K2ZnPt2O6 in C2/m by r²SCAN shifted to the HSE06 gap → long-wavelength index of refraction 2.13, ion-clamped dielectric constant 4.52, index of refraction at 589 nm 2.20, birefringence in the long-wavelength limit 0.279, double refraction for 589 nm light 0.323, Abbe number (ν$_d$) 20
C$_{24}$H$_{24}$N$_6$O$_8$S$_2$Zn in P$\bar{1}$ by r²SCAN+rVV10 → C11 32.3 GPa, C12 19.1 GPa, C13 29.7 GPa, C22 34.1 GPa, C23 14.8 GPa, C33 137 GPa
Mg$_3$Zn$_{11}$ in Immm by r2SCAN → ω$_p$ 7.55 eV, Fermi velocity v$_F$ (rms) 11.5 ×10⁵ m/s, ρ$_{0λ}$ product 10.3 ×10⁻¹⁶ Ω m², minimum plasma frequency 7.31 eV, maximum Drude plasma frequency 7.83 eV, product of resistivity and electron mean free path along the most favourable axis 9.43 ×10⁻¹⁶ Ω m²
Cs$_2$SrCuCl$_6$ in I4/mmm by r²SCAN+rVV10 → V/N 29.3 A^3/atom
tetragonal strontium yttrium boride (SrYB₁₂) in No. 123 by r2SCAN → bare conduction-electron plasma energy E$_p$ 3.95 eV, lowest unscreened intraband plasma energy over electric-field directions 3.22 eV, lowest plasmon energy 1.53 eV, transparency bandwidth above the plasmon resonance 0.89 eV, solar absorptance of an opaque sample 59 %, VLT (10 nm film) 81 %
Sr$_2$PdGaN in P2$_1$/m by r2SCAN → bare conduction-electron plasma energy E$_p$ 2.74 eV, lowest unscreened intraband plasma energy over electric-field directions 1.65 eV, lowest plasmon energy 10.42 eV, solar absorptance of an opaque sample 52 %, VLT (10 nm film) 57 %, spectral width of the indefinite-permittivity range 0.55 eV
BaCa6V4O17 in R-3m by r2SCAN → electric field gradient V$_{zz}$ at Ba 14.5 ×10²¹ V/m², barium electric field gradient (EFG) asymmetry parameter 0.00, abs(C$_Q$) for Ba 82.6 MHz, highest nuclear quadrupole resonance frequency of barium 41.3 MHz, electric field gradient V$_{zz}$ at Ca 3.19 ×10²¹ V/m², calcium electric field gradient (EFG) asymmetry parameter 0.22
Sc$_4$Ru$_3$Sn in R$\bar{3}$m by r2SCAN (remark: metallic, and in good metals electrons carry most of the heat) → bulk-to-shear modulus ratio 2.61, longitudinal sound velocity 5.30 km s⁻¹, transverse speed of sound 2.67 km s⁻¹, mean acoustic wave velocity 3.00 km s⁻¹, Debye temperature T$_D$ 343 K, minimum phonon thermal conductivity 0.87 W/m·K
KBeInI$_4$ in P2$_1$/m by r²SCAN+rVV10 → abs(C$_Q$) for Be 0.069 MHz, highest nuclear quadrupole resonance frequency of beryllium 0.035 MHz, electric field gradient V$_{zz}$ at In -1.16 ×10²¹ V/m², indium electric field gradient (EFG) asymmetry parameter 0.41, abs(C$_Q$) for In 21.6 MHz, highest nuclear quadrupole resonance frequency of indium 3.55 MHz
La$_2$FePtO$_6$ in P$\bar{1}$ by r²SCAN+U → separation of the two highest valence bands in the VBM spin channel 0.73 eV
Cr4GaAl in Cmmm by r2SCAN → 3d orbital population per Cr atom (occupied states) 5.1, occupied Cr 3d band center relative to the Fermi level -2.64 eV, 4s orbital population per Ga atom (occupied states) 1.1, occupied Ga 4s band center relative to the Fermi level -7.84 eV, 4p orbital population per Ga atom (occupied states) 2.5, occupied Ga 4p band center relative to the Fermi level -3.98 eV
CaMgIn2 in P4/mmm by r2SCAN → intensity reflection coefficient at 450 nm 60 %, intensity reflection coefficient at 550 nm 58 %, intensity reflection coefficient at 633 nm 75 %, intensity reflection coefficient at 650 nm 76 %
HfRu$_2$RhB in P4/mmm by r2SCAN → abs(C$_Q$) for Ru 69.6 MHz, highest nuclear quadrupole resonance frequency of ruthenium 18.4 MHz, electric field gradient V$_{zz}$ at Rh -2.79 ×10²¹ V/m², rhodium electric field gradient (EFG) asymmetry parameter 0.00, electric field gradient V$_{zz}$ at B 0.13 ×10²¹ V/m², boron electric field gradient (EFG) asymmetry parameter 0.00
Ca$_3$BiBr$_3$ in Pm$\bar{3}$m by r²SCAN+rVV10 → V/N 32.6 A^3/atom
CrMo2S4 in C2/c by r2SCAN → average net Bader charge per Cr atom 1.25 e, average net Bader charge per Mo atom 1.21 e, average net Bader charge per S atom -0.92 e
W2RhPt in Cmmm by r2SCAN → imaginary dielectric function ε$_2$ (interband only) at 3 eV 24, imaginary dielectric function ε$_2$ (interband only) at 5 eV 14